Computed values

| Compound | Space group | Theory | Remark | Formation energy referenced to the Fm3̄m phases of TiCu₃ and TiAg₃ [meV atom⁻¹] |
|---|---|---|---|---|
| Ti4Cu9Ag3 | Pm-3m | EAM (force field) | doubtful: the cell and its end members may not have kept one structure | 2.386 |